First-principles data

r²SCAN+rVV10 run on Tl2AgBr2Cl2 [Pmm2] finished: unsigned on-site spin magnetic moment (Ag, w/ SOC) = 0.28 Bohr magnetons